crystal	system	method	remark	activation barrier from the adsorbed state [eV]	transition-state energy relative to the separated reactants [eV]	backward reaction barrier [eV]
clean AlN(10-10)	reaction GeH4(g) → GeH3* + H* (dissociative adsorption; GeH3 goes to the N atom and H to the Al atom) at two bonded surface atoms (bare Al and bare N), 1.23 nm² cell	RPBE//r²SCAN+rVV10	r2SCAN+rVV10 missed its lab check on barriers	0.35	0.31	1.56